DFT results

ordered Al0.5Ga0.5P (P-4m2, tetragonal) by WC (remark: doubtful: it includes the strain energy of another functional's geometry) → energy of mixing from AlP and GaP in the F-43m structure 3.691 meV/atom
CdGeBrCl5, nanosheet by HSEsol (remark: doubtful: it includes the strain energy of another functional's geometry) → energy of mixing from CdGeBr6 and CdGeCl6 as such sheets 1.313 meV/atom
tungsten nitride WN (P63mc, hexagonal), (10-10)-oriented surface, 7.5 Å thick film by r2SCAN+rVV10 → work function 4.4 eV; vs measured: WN (phase not stated): work function = 5 eV (capacitor top electrode material)
ordered ZnS0.5Se0.5 (11-20) (P3m1, trigonal), 3.9 Å thick film by DFT-LDA → calculated smallest direct gap 3.051 eV